Calculated properties

Crystal & Symmetry & Case & observed & Method & Remark & Result \\
\hline
bare monoclinic ZrO2(-111) & - & Si atom (in C3H9OSi; bonded to O and 3 C) of reacted SiMe3(OH) (split into C3H9OSi (on Zr) and H (on O)), coverage 0.75 per nm² & - & r2SCAN on r2SCAN+rVV10 geometries & other products may be lower & Si Bader charge (ground state) 2.91 e; Bader charge of Si with the core hole (hole charge included) 2.26 e; number of electrons gained by the adsorbate on core-hole formation from Bader analysis, which overestimates the charge transfer 0.16 \\
CH$_3$CHOH adsorbed on O-precovered Ru(0001) with 9.8 O atoms per nm² & - & supercell area of 1.02 nm² & - & r2SCAN+rVV10//rev-vdW-DF2 & the same calculation in rev-vdW-DF2 missed its lab check on clean surfaces & ΔE$_{form}$ with CH$_4$, H$_2$O and H$_2$ gases as the energy reference 1.47 eV; change in adsorption energy relative to the clean surface (positive = weaker binding) 0.23 eV \\
bilayer of GaSe-type GaInS2 (S-Ga-In-S from the bottom) on SnSe2 in AbC BccB stacking & - & stacking notation starts at the bottom, capitals mark anions, common in-plane lattice imposed on the layers & - & HSE06 on r2SCAN+rVV10 geometries & not checked against measurements & valence band edge relative to the vacuum level above the top surface (at 0.22 of the distance from Γ to M) -6.745 eV; layer 1 contribution to the VBM (layers counted from the bottom) 100 %; layer 2 contribution to the VBM (layers counted from the bottom) 0.00 %; M-valley conduction band edge E$_c$ relative to the vacuum level on the upper side -5.356 eV; CBM weight on layer 1 from the bottom 98 %; CBM weight on layer 2 from the bottom 2 % \\
cubic magnesium oxide (MgO) & Fm-3m, #225 & substitutional vanadium on the Mg site, charge 0, spin 3/2, about Oh symmetry, nucleus: V with 6 O at 2.14 Å, part of the defect and with the most spin & - & hybrid DFT (HSE06) & - & integrated spin magnetization in the atom's Voronoi volume 2.673 electrons; s-orbital spin population in the atom's PAW sphere 0.015 electrons; site-projected net spin of p character (PAW sphere) 0.017 electrons; d-projected spin magnetization within the atom's PAW sphere 2.593 electrons \\
cubic CdMg$_3$Te$_4$ & P-43m, #215 & point defect $\mathrm{Sb_{Cd}}$, ordered alloy & - & DD-RSH-CAM & a charge may not be stable & highest stable defect charge state 3 e; lowest stable charge state -2 e \\
H/Si(110) (1 ML, on-top sites) & - & ordered monolayer of the alkyne C20H38 (Si-H* + R-C≡CH → Si-CH=CHR*, R = octadecyl), 3.19 × 10¹⁴ molecules/cm², 2 per cell & - & rev-vdW-DF2 & not checked against measurements & monolayer formation energy per molecule from the uncoated substrate and the vapor (negative values favorable) -3.51 eV; monolayer formation energy per unit area from the uncoated surface and the gas (negative if favourable) -11.2 eV/nm² \\
V_O in a-SnO$_2$ & - & Fermi level at the conduction band minimum (CBM), statistics over 24 possible electron trap sites & - & DD-PBE0 & a learned potential made the glass; not checked against measurements & fraction of sites with stable charge state +2 71 %; fraction of sites with stable charge state 0 29 % \\
t-ZrO$_2$:Ga (P42/nmc) with 12.5% Ga on the cation sublattice and 3.12% charge-compensating V_O on the O sublattice & - & on a (111) polar-phase template at 0% epitaxial strain, in its own energetically favored orientation, one Zr$_{28}$Ga$_4$O$_{62}$ quasirandom configuration & - & DFT (LDA) & not checked against measurements; the tetragonal cell is distorted, and is tetragonal only on average & shortest pseudocubic lattice parameter 5.020 Å; length of the middle pseudocubic axis 5.047 Å; longest pseudocubic lattice parameter 5.127 Å \\
a-InGaO (In:Ga = 1:2) & - & O atom (bonded to 2 In and 1 Ga; 3.12 Å from the defect) at interstitial H (charge -1; as a hydroxyl; nearest metals Ga at 2.3 Å, Ga at 2.5 Å, Ga at 2.5 Å, Ga at 2.6 Å and In at 3.0 Å) & - & DFT (r2SCAN) & such values missed their lab check; a learned potential made the glass; metals trap two of the electrons, and in HSE06 such forms are almost never as stable as charge +1; includes a lasting rearrangement of the glass & ¹⁷O quadrupole coupling constant (C_Q) 3.98 MHz; EFG tensor asymmetry 0.54 \\
a-CaMgSi$_2$O$_6$ & - & reaction Ca-O + NH3 → Ca-NH2 + H-O of one molecule with one Ca-O bond, saddle-point configuration, typical Ca–O bond 2.41 Å, attacked Ca with 7 O, leaving O bonded to 1 Si and 3 Ca, angles to the bond 98°, 101° and 161° & - & r2SCAN+rVV10 & a learned potential made the glass; other bonds change too; the attacked bond doesn't fully break & partial charge of the attacked calcium from Bader analysis 1.58 e; Bader charge q(O) of the leaving atom -1.45 e; QTAIM charge of the molecule's N atom -1.54 e; atoms-in-molecules (AIM) net charge of the transferred hydrogen 0.62 e \\
MoO(OH)Cl$_2$ adsorbed on tetragonal MoSi$_2$(110) with mixed Mo/Si termination & - & - & - & RPBE//rev-vdW-DF2 & the same calculation in rev-vdW-DF2 missed its lab check & formation energy relative to Mo(s), HCl(g), H$_2$O(g) and H$_2$(g) -2.76 eV \\
hydroxyl-terminated α-Al$_2$O$_3$(0001) at a bridging OH coverage of 15.3 nm⁻² & - & Al atom (in C6H14AlO2; bonded to 2 O, and to 3 O of the surface) of the adsorbed product of the step O-H* + Al(OiPr)3 → O-Al(OiPr)2* + iPrOH, adsorbed at a surface density of 0.73 × 10¹⁴ per cm² & - & HSE06 ΔSCF on r2SCAN+rVV10 geometries & its lab check passed, but had no case like this; the product may have lower forms & XPS chemical shift of Al 2p3/2 from the substrate component 0.42 eV \\
a-InZnO (In:Zn = 1:1) & - & In atom (bonded to 6 O; 3.43 Å from the defect) at interstitial H (charge +1; as a hydroxyl; nearest metals In at 2.6 Å, Zn at 2.6 Å, In at 2.6 Å, In at 2.7 Å and In at 3.2 Å) & - & HSE06 on r2SCAN geometries & such values missed their lab check, which had only other elements; a learned potential made the glass & ¹¹⁵In nuclear quadrupole coupling constant (C_Q) 147 MHz \\
Al(CH$_3$)$_2$ adsorbed on the Al/Ni-terminated (110) surface of NiAl precovered with 2.4 dmap per nm² & - & 1.64 nm² cell, dmap: 1-dimethylamino-2-propoxide & - & rev-vdW-DF2 & the layer rearranges into a higher form than its reference, and a lower one may exist; the layer has a lower arrangement that the search missed & smallest bond length between Al of the adsorbate and Ni of the surface 2.47 Å; shortest aluminum-aluminum bond from adsorbate to surface 3.00 Å; max. Al-C bond length (adsorbate) 2.01 Å; max. C-H bond length (adsorbate) 1.11 Å \\
antipolar orthorhombic (Pbca) Hf0.5Zr0.5O2 with La on 6.25% of the cation sites, compensating vacancies on 1.56% of the O sites and uncompensated vacancies on 3.12% of the O sites & - & stress-free, one quasi-random Hf15Zr15La2O61 cell & - & DFT (PBEsol) & not checked against measurements & shortest pseudocubic lattice parameter 5.022 Å; length of the middle pseudocubic axis 5.087 Å; longest pseudocubic lattice parameter 5.256 Å \\
amorphous In-Ga oxide (In:Ga = 1:5) & - & Ga atom (bonded to 4 O; to 5 O without the defect; 2.08 Å from the defect) at an O vacancy with one H 3.2 Å away (charge -1; as H on metal; the missing O was bonded to 3 Ga; the metals nearest to the vacant site are Ga at 1.6 Å, In at 1.8 Å, Ga at 2.1 Å, Ga at 3.1 Å and Ga at 3.4 Å) & - & LAK on r2SCAN geometries & such values missed their lab check; a learned potential made the glass; metals trap two of the electrons, and in HSE06 such forms are almost never as stable as charge +1 & ⁷¹Ga quadrupole coupling constant (C_Q) -14.0 MHz \\
the product complex of the gas-phase ligand exchange Pt(CH2CHCH2)2 + SiCl(CH3)3 → Pt(CH2CHCH2)Cl + Si(CH2CHCH2)(CH3)3 & - & singlet & - & ωB97X-D3(BJ) & - & distance between the Pt and C atoms whose bond is broken in the reaction 2.18 Å; Mayer bond order (MBO) of the Pt–C bond cleaved during the reaction 1.05; distance between the Si and Cl atoms whose bond is broken in the reaction 4.28 Å; Mayer bond order (MBO) of the Si–Cl bond cleaved during the reaction 0.00; platinum–chlorine distance for the bond that the reaction forms 2.33 Å; Mayer bond order for the platinum–chlorine bond established in the course of the reaction 0.77 \\
an extra W atom in amorphous Si3N4 & - & charge +1, mean over cells & - & PBEsol on r2SCAN geometries & not checked against measurements; a learned potential made the glass; an electronic state is unsure; a saddle is unconfirmed; the guest binds to a flaw of the glass in some cells; the glass settles at the lowest site, which raises the barrier & barrier to diffuse 10 Å from its lowest-energy site 4.75 eV \\
In-Ga-Zn oxide (amorphous, 2:1:3 metal atomic ratio) & - & O atom (bonded to 2 In and 1 Ga at 1.85 to 2.15 Å), quenched, defect-free, sample ID 3 & - & DFT (r2SCAN) & such values missed their lab check; a learned potential made the glass & ¹⁷O quadrupole coupling constant (C_Q) 4.19 MHz; EFG tensor asymmetry 0.49 \\
amorphous In-Zn oxide (In:Zn = 2:1) & - & Zn atom (bonded to 4 O; 2.43 Å from the defect) at interstitial H (charge +1; as a hydroxyl; nearest metals Zn at 2.4 Å, In at 2.6 Å, In at 2.7 Å, In at 2.7 Å and Zn at 3.0 Å) & - & DFT (r2SCAN) & such values missed their lab check; a learned potential made the glass; includes a lasting rearrangement of the glass & ⁶⁷Zn NMR quadrupolar coupling parameter C_Q -14.5 MHz; EFG tensor asymmetry 0.66 \\
cubic zinc selenide & - & point defect $\mathrm{Cu_{Zn}}$, total spin moment of 1 μB in the 0 charge state and 0 μB in the -1 charge state & ZnSe (F-43m): defect level above the valence band = 650 meV (for Cu, acceptor), defect level below the conduction band = 1.98 eV (single crystal, for Cu, acceptor, Cu on Zn site, singly negative to neutral) & hybrid DFT (HSE06) & - & (0/1-) thermodynamic transition level above the valence band edge 0.64 eV; (0/1-) thermodynamic transition level below the conduction band edge 1.78 eV \\
the aqueous cleavage of the Si-N bond of SiF2-NH in the ring SiF2NH(SiH2NH)3 (a cluster model of silicon nitride) by water & - & 3 further explicit waters, in pure water, associative path & - & ωB97M-V/C-PCM//B3LYP-D4 & this method missed its lab check; the change with temperature is unreliable; ωB97M-V's Si-N barriers are far below those from measured etch rates & log10 of the Eyring rate constant per bond (s⁻¹) in pure water at 80 °C 4.6; log10 of the Eyring rate constant per bond (s⁻¹) in pure water at 160 °C 4.4 \\
cubic ruthenium monosilicide (RuSi) & Pm-3m, #221 & point defect $\mathrm{La_{Si}}$ & - & RPBE on r2SCAN geometries & not checked against measurements & La impurity formation energy, referenced to bulk La and bulk Si 3.01 eV \\
unmodified iridium (111) & - & ordered monolayer of the alcohol C8H18O (R-OH → RO* + ½ H2, R = octyl), 3.93 × 10¹⁴ molecules/cm², 1 per cell & - & rev-vdW-DF2 & this kind of calculation missed its lab check & monolayer thickness (top atom of the uncoated surface to top atom of the molecules, excluding H) 8.5 Å \\
HfO2 & Pca21 & Ti on Hf's site next to a vacancy of O, charge -2, spin 1, on the O site with 4 Hf at a mean 2.18 Å, about C1 symmetry, nucleus: O with 3 Hf at 2.02 to 2.15 Å, 3.5 Å from the atom with the most spin & - & r2SCAN on HSE06 geometries & the electron may be partly the host's own & ¹⁷O nuclear quadrupole coupling e²Qq/h 1.54 MHz; integrated spin magnetization in the atom's Voronoi volume 0.024 electrons \\
Si$_{0.5}$Ge$_{0.5}$(100)-(2×1):F (one F per dimer atom) & - & etch step F2(g) → F (on a further Ge and a further Ge) + F (on the site's own Ge), with the surface's Ge-Ge and Ge-F parted, and Ge-F formed (the first reaction of F2 near the Ge-Ge back bond of (*Ge)(*Si)GeF2; once the site has reacted with 1 F2), at a site with one Ge that starts bonded to F at 1.72, F at 1.78, Si at 2.40 and Ge at 2.43 Å, 1.22 nm² cell & - & HSE06-D3(BJ)//r2SCAN+rVV10 & its k-points omit Γ, so the gap may be too wide; one random arrangement of the alloy & calculated band gap of the thin slab before the reaction step, including surface states 1.91 eV; E$_{HOMO}$ (slab, before reaction, vs. vacuum) -7.39 eV; vacuum-aligned LUMO level of the starting slab -5.48 eV; calculated electronic band gap of the product-adsorbed thin slab, with surface states included 2.01 eV \\
Sn on Ti's site in amorphous Ti47N33O20 & - & mean over sites & - & PBEsol on r2SCAN geometries & not checked against measurements; a learned potential made the glass & substitution energy relative to bulk Sn and bulk Ti 5.39 eV \\
bixbyite In2O3 & Ia-3 & Tc on In's site, on the In site with 6 O neighbours at a mean 2.19 Å, net spin 1 μB at charge +3 and 2 μB at charge +2 & - & HISS & the host also self-traps holes; such values missed their lab check & vertical valence-band-to-defect transition energy, initial charge +3 2.14 eV \\
w-aluminum nitride & - & point defect $\mathrm{Na_{Al}}$, charge +1, spin 3/2, about C3v symmetry, nucleus: N with 3 Al at 1.88 to 1.91 Å and 1 Na at 2.19 Å, with the most spin, mean of 3 alike & - & hybrid DFT (HSE06) & - & site-projected net spin of p character (PAW sphere) 0.475 electrons \\
amorphous InGaZnO4 (cooled at 3 K/ps) & - & O atom (of a hydroxyl; neighbours Ga at 1.94 Å (which has 5 O), In at 2.29 Å (6 O), In at 2.62 Å (6 O); H at 0.972 Å; 0.97 Å from the defect) at interstitial H (charge +1; as a hydroxyl; nearest metals Ga at 2.5 Å, In at 2.7 Å, Ga at 2.9 Å, In at 3.1 Å and Zn at 3.1 Å) & - & LAK ΔSCF on r2SCAN geometries & a learned potential made the glass; without the cell's charged background, about 0.2 eV higher per unit of positive charge & O 1s binding energy relative to the average for oxygen in the defect-free film 1.52 eV \\
hexagonal tungsten carbide (WC) & P-6m2, #187 & vacancy-assisted Hf migration, substituting for W, as a complex with a vacant W site & - & DFT (r2SCAN) & - & QTAIM charge of Hf in the ground-state configuration 1.93 e; local magnetic moment on Hf in the most stable configuration 0 μB; relaxation volume Ω$_{rel}$ of the lowest-energy state 1.9 Å³; minimum Hf-C distance in the ground state 2.22 Å; minimum Hf-W distance in the ground state 2.84 Å \\
gaseous Sb(CF3) & - & name: (trifluoromethyl)antimony & - & binary-encounter-Bethe (BEB) theory on Hartree-Fock orbitals with an ωB97M-V threshold & this method missed its lab check & maximum total electron-impact ionization cross section 8.28 Å² \\